{"formula": "fluorinated (001) surface of monoclinic HfO2 with a bridging F coverage of 7.6 nm⁻²", "case": "surface Hf atom (bonded to 5 O and 2 F; 1.4 Å below the surface's top heavy atom; one of 4 alike)", "xc": "r²SCAN ΔSCF on r²SCAN+rVV10 geometries", "remark": "its lab check passed, but had no case like this; one of several forms of this termination; the surface is metastable, as it has a lower form; its calibration, in a metal, may not carry over; less sure for a transition metal in a compound", "E_B(Hf 4f7/2) (E_vac = 0, calibrated to one experimental line) [eV]": 22.87}